DFT results

| Compound | Symmetry | Case | Functional | Computed lowest direct band-gap energy E_dir [eV] |
|---|---|---|---|---|
| monoclinic ordered Cd₀.₇₅Zn₀.₂₅Se | P2₁ | under uniaxial strain of +0.5% in the [001] direction | HSE06@PBE | 1.554 |